Computed values

compound & case & method & remark & distance from the attacked As to the leaving Se [Å] & distance from the attacked As to the molecule's attacking H [Å] & distance from the molecule's attacking H to the transferred H [Å] & distance from the leaving Se to the transferred H [Å] \\
\hline
amorphous As2Se3 & reaction As-Se + H2 → As-H + H-Se of one molecule with one As-Se bond, at one 2.44 Å bond picked for a low transition state, with the attacked As bonded to 3 Se, and the leaving Se to 2 As at an angle of 84° to the bond, in the product & r2SCAN+rVV10 & a learned potential made the glass & 3.83 & 1.53 & 2.63 & 1.49 \\